| Crystal | Symmetry | System | Method | Remark | Result |
|---|---|---|---|---|---|
| NiPtIr₆ | P4/nmm, No. 129 | - | SevenNet-0 (machine-learned potential) | - | isotropic shear modulus μ (Hill approximation) 65.18 GPa; VRH-averaged elastic modulus E 182.6 GPa; elastic stiffness c11 358.6 GPa; elastic stiffness c12 284.3 GPa; elastic stiffness c13 278.6 GPa; elastic stiffness c33 364.7 GPa |
| Rb₂PbSn₂Se₄ | C2/m, No. 12 | - | DFT-PBEsol | - | calculated minimum direct band gap 0.706 eV |
| Co₂Pt | Cmcm, No. 63 | uniaxially strained by -2.4% along [100] | DFT-PBEsol | - | E_strain 5.546 meV per atom; uniaxial stress (tension positive) -6.088 GPa |
| TiTa3B4 | Pmm2 | - | DFT-HSE06 | doubtful: it includes the strain energy of another functional's geometry | formation energy from the elements -0.96 eV atom⁻¹ |